DFT results

ordered GaAs₀.₈P₀.₂ (P2₁) was studied in r²SCAN+rVV10, where its volume equals 22.0 Å³/atom. Within DD-RSH-CAM with spin-orbit coupling, YScAl2O6 (Pmc21) is found to have a theoretical DD-RSH-CAM minimum direct gap minus fundamental gap of 0.23 eV. LiBeTiF₇ (Cm) was studied in r²SCAN+U, where its magnetic moment per atom equals 0.00 μ_B/atom. AuV₃O₆ (P2/m) was studied in r²SCAN+U (remark: the magnetic order is undecided), where its magnetic moment per atom equals 0.00 μ_B/atom.